crystal & symmetry & system & experimental value & functional & remark & result \\
\hline
cinnabar-type CdTe (10-10) & P3$_2$21 & 9.3 Å thick layer & bulk CdTe (β, F-43m): band gap = 1.44 eV (300 K) & DFT (PBEsol) & - & theoretical bandgap 0.63 eV \\
B$_2$NP & Cm & neutral boron vacancy (site 6 of 6), calculated in a cell of 24 atoms & - & DFT (PBEsol) & - & maximum atomic displacement in the host lattice 0.490 angstrom \\
BN & I-4m2 & O substituting for N, under -2% of biaxial strain in the (001) plane, 1 in 16 & - & DFT (PBE) & - & unit-cell edge length a 2.511 angstrom; unit cell dimension c 3.677 angstrom; ⟨d$_{NN}$⟩ (dopant site, 4-fold coordination) 1.646 angstrom; relative change in volume per atom 0.599 % \\
CoCu$_2$Mn$_4$NiSb$_4$ & I-42m & - & - & DFT (PBE) & doubtful: it includes the strain energy of another functional's geometry & E$_{mix}$ (ref. Mn$_2$CoCuSb$_2$ and Mn$_2$NiCuSb$_2$, both P-4m2) -5.396 meV atom⁻¹ \\
HfPtSi & Pnma & cobalt-on-platinum substitution, 1 in every 8 substituted & - & DFT (PBE) & - & theoretical E$_{gap}$ (HOMO-LUMO) 0.000 eV \\
MgAu2SiO4 & P-3m1 & neutral Au vacancy, 32-atom cell & - & DFT (PBE) & - & average outward displacement of the defect's nearest neighbors -0.562 angstrom; maximum atomic displacement in the host lattice 0.868 angstrom \\
S$_3$SeSnV & P2$_1$/m & - & - & r2SCAN meta-GGA & - & magnetic moment 0.18 μB per atom \\
AlAs$_3$GaIn (11-20) & P3m1 & 4.2 Å thick layer & - & rVV10 & - & E$_{vac}$ − E$_{VBM}$ 5.39 eV \\
YInN2 & P4/mmm & - & - & PW91 & - & theoretical bandgap 0.00 eV \\
Ge$_7$Sn$_3$ & Imm2 & - & - & GFN1-xTB (tight binding) & - & G$_H$ 29.44 GPa; VRH-averaged elastic modulus E 76.88 GPa; max. Γ phonon freq. (computed cell) 256.7 cm^-1; VRH Poisson's ratio 0.306; hardness (Vickers, empirical estimate) 4.445 GPa; speed of sound (longitudinal, polycrystalline) 4.396 km/s \\
GeSi$_9$ & Cm & - & - & SCAN & - & theoretical maximum bandgap in the neighbourhood of the Fermi energy 0.815 eV; theoretical E$_{gap}$ (HOMO-LUMO) 0.815 eV \\
AuPdSn$_8$ (100) & C222 & 13.2 Å thick layer & - & DFT (PBEsol) & - & E$_{vac}$ − E$_F$ 4.23 eV \\